DFT results

pristine Ta(110), surface Ta atom (bonded to 10 Ta, and to O of the adsorbate; level with the adsorbate-free surface's top heavy atom; one of 2 alike) beside intact adsorbed acetic acid, coverage 0.81 per nm²
functional: r²SCAN ΔSCF on r²SCAN+rVV10 geometries
remark: at best metastable, as a reacted form is lower
Ta 4f7/2 BE (vs. EF, one-point calibration to experiment): 22.25 eV
tantalum 4f7/2 core-electron binding energy shift (ΔCEBE) from the same level in the substrate: 0.68 eV
initial-state component of the Ta 4f7/2 binding energy shift with respect to the substrate line: 0.80 eV
final-state contribution to the Ta 4f7/2 core-level shift relative to the substrate peak: -0.12 eV